Within RPBE, a 2D form of SnSTe (remark: doubtful) is found to have an electron work function of 4.79 eV.